Simulation summary

## distorted cubic TaN(100) without adsorbates, surface Ta atom (bonded to 5 N, and to Ru of the adsorbate; level with the adsorbate-free surface's top heavy atom) beside intact adsorbed Ru(EtCp)2, adsorption density 0.65 nm⁻²
r²SCAN+rVV10 results
remark: the thin slab distorts; the surface is metastable, as it has a lower form; a lower magnetic state wasn't used; partly dissociated, with a bond stretched by over 18%; a bond of the surface opens
shortest Ta–N bond: 2.15 angstrom
longest Ta-N bond distance: 2.76 angstrom
tantalum–ruthenium bond distance to the adsorbate: 2.28 angstrom